Calculations on Cs3RbS2 (space group P-4m2) with r2SCAN meta-GGA (remark: without LO-TO splitting) yield a highest-frequency Γ mode without LO–TO splitting of 176 cm-1.
Calculations on tetragonal Ta3Cr (space group P4/mmm) with HSE06 hybrid DFT (remark: without LO-TO splitting) yield a highest-frequency Γ mode without LO–TO splitting of 275 cm-1.
Calculations on cubic Ti2NbPt (space group Fm-3m) with SevenNet-0 (machine-learned potential) yield a heat of formation of -0.49 eV/atom.
With GFN1-xTB (tight binding), we obtain for SnGe7C2 (space group I-4m2) (+2% biaxial strain in the (100) plane) a mean density of states in a window of roughly ±0.2 eV centred on E_F of 0.202 states/eV per atom, a strain-induced change in total energy of 3.672 meV atom⁻¹ and an average in-plane stress (tensile positive) of 1.962 GPa.
With DFT (PBEsol), we obtain for monoclinic In4SSe5 (space group C2/m) a heat of formation of -0.45 eV/atom.
Calculations on Rh2Sn3Ge (space group Fmm2) with r2SCAN meta-GGA yield a density of 9.365 g/cm³, a ⟨d_NN⟩ of 2.744 angstrom, an a of 5.660 angstrom, a lattice constant b of 8.841 angstrom, a unit-cell parameter c of 8.994 angstrom and an average distance from the Ge site to its 15 nearest neighbors of 3.178 angstrom.
With DFT (PBEsol), we obtain for tetragonal ScAlN2 (space group P-4m2) an a of 3.254 angstrom, a unit-cell parameter c of 4.649 angstrom, a density of 3.372 g/cm³, a ⟨d_NN⟩ of 1.967 angstrom, a minimum distance from Al to its nearest neighbors of 1.933 angstrom and a largest Al–ligand distance in the first coordination shell of 1.933 angstrom.
With r2SCAN+rVV10, we obtain for Sc6TaNbO2 (space group Fm-3m) a mean density of states in a window of roughly ±0.4 eV centred on E_F of 1.067 states/eV per atom.